First-principles data

r2SCAN gives the Nb-Ni compound Nb₂Ni (I4/mcm) a density of states N(E) averaged over approximately E_F ± 0.2 eV of 1.101 states/eV per atom.
AM05 predicts that the calcium gold boride CaAu₃B (P4mm) has a density of states N(E) averaged over approximately E_F ± 0.2 eV of 0.247 states/eV per atom.
r2SCAN+rVV10 predicts that the Sc-Ag-Cu-Cd compound ScAgCuCd (F-43m) has a density of states N(E) averaged over approximately E_F ± 0.2 eV of 0.579 states/eV per atom and a mean Fermi velocity ⟨v_F⟩ of 5.451 10⁵ m/s.
PBEsol predicts that the zirconium cobalt arsenide ZrCo₂As₂ (I4/mmm) has a density of states N(E) averaged over approximately E_F ± 0.2 eV of 0.482 states/eV per atom, a spin polarisation in the vicinity of the Fermi level of -8.71 % and a maximum atom-resolved spin moment of 0.564 Bohr magnetons.